HfZrTi2VN5 (space group Imm2) by vdW-DF-cx (remark: doubtful: it includes the strain energy of another functional's geometry) → mixing enthalpy with respect to Imm2 Zr$_{2}$Ti$_{2}$VN$_{5}$ and Imm2 Hf$_{2}$Ti$_{2}$VN$_{5}$ -0.714 meV/atom